Simulation summary

crystal  system  theory  remark  result
gaseous CF3I  name: trifluoroiodomethane  ωB97M-V//ωB97X-D3(BJ)  -  I-centred 5p character of the orbital holding the additional electron in the structurally relaxed anion 62 %; C-centred 2s character of the orbital holding the additional electron in the structurally relaxed anion 13 %; C-centred 2p character of the orbital holding the additional electron in the structurally relaxed anion 12 %; F-centred 2p character of the orbital holding the additional electron in the structurally relaxed anion 8 %; proportion of the additional electron's orbital in the relaxed negative ion not described by the free atoms' occupied shells 5 %; r_rms of the extra electron's orbital in the relaxed anion 2.0 Å
pristine surface of amorphous InGaZnO4  surface Ga atom (bonded to H and 3 O; 1.8 Å below the adsorbate-free surface's top heavy atom) beside reacted SiH4 (split into SiH3 (on O) and H (on Ga)), adsorption density 0.86 nm⁻²  r²SCAN+rVV10  one small patch, and a learned potential made the glass; other products may be lower  internuclear distance of the gallium-hydrogen bond 1.53 Å; shortest Ga–O bond length 1.85 Å; distance from Ga to its farthest bonded O neighbor 1.90 Å
Cl_Se in freestanding 1L WSe2 (2H phase, biaxial strain ε = +4%)  -  r²SCAN+rVV10 with spin–orbit coupling  a shallow level, mostly set by the cell's size; depends on the cell's size; such values missed their lab check  (+/0) level relative to the valence band maximum 0.57 eV; (+/0) level's depth below the conduction band minimum 0.39 eV; (+1/0) charge transition level relative to the vacuum level -4.69 eV
gas-phase reaction [InCl2I]2 → 2 InCl2I  -  ωB97M(2)//PBE0-D3(BJ)  -  298 K dissociation enthalpy 125.8 kJ/mol
a free-standing (001) film of 8 cation layers cut from monoclinic (P21/c) Hf0.5Zr0.5O2  Hf and Zr in alternate planes, bare  PBEsol on r²SCAN+rVV10 geometries  not checked against measurements  surface energy σ (mean of both faces) 1.62 J/m^2; ΔE vs. bulk monoclinic (P21/c) 336.9 meV per cation; E_rel of the parent crystal (reference: bulk monoclinic P21/c) 0.1 meV per cation; magnitude of the vacuum potential step across the slab 0.16 eV
the aqueous cleavage of the Ge-Si bond of GeH2(SiH3)-SiH3 (a cluster model of SiGe) by NH2O⁻  3 further explicit waters, etchant at 1 mol/L, direct path with no adduct  LC-ωPBE-D3(BJ)/SMD//B3LYP-D4  this method missed its lab check; no saddle was found, so a constrained structure stands in for it  free energy ΔG at 25 °C of the first activated complex, in which Ge-O forms as Ge-Si breaks, taking the separated reactants as zero 123.0 kJ/mol
the gas-phase ion-pair formation e⁻ + GaMeEt → GaEt⁺ + CH3⁻ + e⁻  -  B2GP-PLYP-D3(BJ)//ωB97X-D3(BJ)  not checked against measurements  thermodynamic threshold energy at 0 K 8.82 eV
the gas-phase reaction Ti(NHEt)(NMe2)3 → Ti(NH2)(NMe2)3 + C2H4  -  transition-state theory on ωB97M(2)//PBE0-D3(BJ)  not checked against measurements  lg(k∞/s⁻¹) at T = 200 °C -17.3; lg(k∞/s⁻¹) at T = 300 °C -12.0; lg(k∞/s⁻¹) at T = 400 °C -8.2